Formula	Case	Method	Remark	Defect–domain-wall binding energy (positive = attractive) [eV]	abs(E_domain 1 − E_domain 2) of the defect [eV]
V_O at the 180° (010) DW in polar o-phase Hf0.5Zr0.5O2 (Pca2_1)	with the tetragonal pattern reversed and the polar layers in register, which is locally Pbca, cations ordered in planes that alternate along c, at +1% biaxial strain across the polar axis, charge +2, defect at (0.25, 0.25, 0.25) of the non-polar parent's cell, 4-fold O site, one defect per 53 Å² of wall	HSE06 on r2SCAN+rVV10 geometries	not checked against measurements; uncorrected for its images' field, which can attract the wall	0.004	0.057
a vacancy of Al paired with O in place of N at the 180° domain wall on (11-20) in wurtzite AlN	the armchair inversion boundary, charge -2, defect at (0.333, 0.667, 0) and (-0.333, 0.333, 0) of the non-polar parent's cell, one defect per 107 Å² of wall	HSE06 on r2SCAN+rVV10 geometries	not checked against measurements; uncorrected for its images' field, which can attract the wall	0.401	0.000
Co_Zn at the 180° domain wall parallel to (21-30) in hexagonal wurtzite ZnO	an IDB* with a kink every 2½ cells, whose step moves those kinks, charge 0, one defect per 89 Å² of wall	PBEsol on r2SCAN+rVV10 geometries	not checked against measurements; one structure has almost no gap	0.023	0.000
Zr_Al at the 180° domain wall parallel to (10-10) in hexagonal wurtzite AlN	the zigzag inversion boundary IDB*, charge +1, one defect per 93 Å² of wall	r2SCAN on r2SCAN+rVV10 geometries	not checked against measurements; uncorrected for its images' field, which can attract the wall	0.017	0.000